crystal  system  method  remark  result
H-terminated Ge(110) (one H per surface Ge atom)  etch step (*Ge)(*GeH)GeF2 + HF(g) + H2O(g) → (*GeH)GeF3 + *GeH + H2O(g) (HF breaking the Ge-Ge back bond, with H2O as the proton's relay; once the site has reacted with 1 HF), A$_{cell}$ = 1.36 nm²  r2SCAN+rVV10  its k-points omit Γ, so the gap may be too wide  theoretical initial thin-slab band gap including surface states 2.05 eV
hydroxylated α-Al2O3(0001), with 5.1 terminal OH and 5.1 bridging OH per nm²  etch step *Al + *OH + HBr(g) → *Al-Br + H2O(g) (HBr turning OH into H2O), 1.37 nm² cell  r2SCAN+rVV10  -  theoretical initial thin-slab band gap including surface states 5.72 eV
α-cristobalite SiO$_2$(101) surface with 4.9 single silanol groups/nm²  reaction O-SiH(NMe2)2* + glycol → O-SiH(NMe2)(OCH2CH2OH)* + HNMe2 (co-reactant's ligand exchange; following O-H* + SiH(NMe2)3 → O-SiH(NMe2)2* + HNMe2; the grafted Si is bonded to one O of the surface), A$_{cell}$ = 1.63 nm²  HSE06-D3(BJ)//r2SCAN+rVV10  -  theoretical band gap of the thin slab before the reaction step (surface states included) 5.27 eV; highest occupied orbital energy E$_{HOMO}$ of the unreacted slab (vacuum level at zero) -6.13 eV; slab LUMO energy relative to vacuum before the reaction step -0.86 eV; theoretical thin-slab band gap including surface states after the reaction and removal of any gaseous product 5.53 eV; highest occupied level of the slab relative to the vacuum level after the reaction and removal of any gaseous product -6.30 eV; E$_{LUMO}$ − E$_{vac}$ of the slab after reaction, with any gaseous byproduct removed -0.78 eV
H-terminated Si(100)-(2×1) with one H per dimer atom  reaction Si-H* + TaCl5 → Si-Cl* + TaHCl4 (ligand's swap with surface hydrogen), A$_{cell}$ = 1.18 nm²  r2SCAN+rVV10  its k-points omit Γ, so the gap may be too wide  theoretical band gap of the thin slab before the reaction step (surface states included) 1.69 eV; theoretical thin-slab E$_g$ at the TS including surface states 1.18 eV; theoretical thin-slab band gap including surface states after the reaction and removal of any gaseous product 1.67 eV
otherwise clean GaP(110)  reaction AsH2* + H* → AsH* + H2(g) (elimination from an adsorbed fragment; the group's H leaves with the other site's H) at two bonded surface atoms (Ga-AsH2 and P-H), 1.25 nm² cell  HSE06-D3(BJ)//r2SCAN+rVV10  its k-points omit Γ, so the gap may be too wide  theoretical band gap of the thin slab before the reaction step (surface states included) 2.37 eV; highest occupied orbital energy E$_{HOMO}$ of the unreacted slab (vacuum level at zero) -6.03 eV; slab LUMO energy relative to vacuum before the reaction step -3.66 eV; theoretical thin-slab E$_g$ at the TS including surface states 1.86 eV; theoretical thin-slab band gap including surface states after the reaction and removal of any gaseous product 2.19 eV; highest occupied level of the slab relative to the vacuum level after the reaction and removal of any gaseous product -5.88 eV
hydroxylated wurtzite ZnO(10-10), with 3.0 terminal OH, 3.0 bridging OH and 3.0 H2O per nm²  etch step *Zn + *OH + HF(g) + H2O(g) → *Zn-F + H2O(g) + H2O(g) (HF turning OH into H2O, with H2O as the proton's relay), A$_{cell}$ = 1.34 nm²  HSE06-D3(BJ)//r2SCAN+rVV10  -  theoretical initial thin-slab band gap including surface states 3.11 eV; slab valence band maximum (VBM) including surface states, relative to vacuum, before reaction -6.80 eV; lowest unoccupied level of the slab relative to the vacuum level before reaction -3.69 eV; theoretical E$_g$ of the thin slab at the TS, surface states included 3.11 eV; theoretical thin-slab band gap including surface states after the reaction step and removal of any gaseous product 3.11 eV; highest occupied energy level of the slab relative to vacuum after the reaction step and removal of any gaseous product -7.08 eV
a-Si$_3$N$_4$ with 4.3 NH$_2$/nm² and 4.3 NH/nm²  etch step (*N)2SiF2 + HF(g) + H2O(g) → (*N)SiF3 + *NH + H2O(g) (HF breaking the Si-N back bond, with H2O as the proton's relay; once the site has reacted with 1 HF), cleavage of the 1.71 Å bond of the Si initially coordinated by F at 1.59 and 1.60 Å and N at 1.71 and 1.73 Å, cell area 1.16 nm²  HSE06-D3(BJ)//r2SCAN+rVV10  its edge-sharing tetrahedra may be unusually reactive; one patch of a glass that a learned potential made; one site of one small amorphous model; the surface is metastable, as it has a lower form  theoretical thin-slab band gap including surface states after the reaction step and removal of any gaseous product 4.59 eV; highest occupied energy level of the slab relative to vacuum after the reaction step and removal of any gaseous product -5.58 eV; vacuum-referenced energy of the slab's lowest unoccupied state after reaction and desorption of any volatile product -0.99 eV
clean (110)-oriented AlAs surface  reaction Zn (adatom) + Al (top layer) → Zn (top layer) + Al (adatom) (incorporation of an adatom), A$_{cell}$ = 1.36 nm²  HSE06-D3(BJ)//r2SCAN+rVV10  its k-points omit Γ, so the gap may be too wide  theoretical gap of the thin slab with its surface states (with Zn as an adatom) 1.91 eV; highest occupied level of the slab (with Zn as an adatom, relative to vacuum) -5.52 eV; lowest unoccupied level of the slab (with Zn as an adatom, relative to vacuum) -3.60 eV; theoretical gap of the thin slab with its surface states (with Zn in the top layer, and the Al atom that it displaced as an adatom nearby) 2.05 eV; highest occupied level of the slab (with Zn in the top layer, and the Al atom that it displaced as an adatom nearby, relative to vacuum) -5.58 eV; lowest unoccupied level of the slab (with Zn in the top layer, and the Al atom that it displaced as an adatom nearby, relative to vacuum) -3.53 eV